RPBE + Boltzmann transport run on Ni2ZrAl (#225) (remark: the same calculation in r2SCAN missed its lab check; the lattice has imaginary phonons at 295 K in one or more functionals) finished: phonon contribution to the electrical resistivity at 295 K = 59.3 micro-ohm cm
PBEsol + Boltzmann transport run on CaAg2 (#74) (remark: the same calculation in r2SCAN missed its lab check) finished: electron-phonon resistivity at 295 K along [100] = 5.43 micro-ohm cm, electrical resistivity due to phonon scattering at 295 K, current along b = 10.0 micro-ohm cm, electron-phonon resistivity at 295 K along [001] = 7.79 micro-ohm cm, ρph,avg at 295 K (average over directions) = 7.28 micro-ohm cm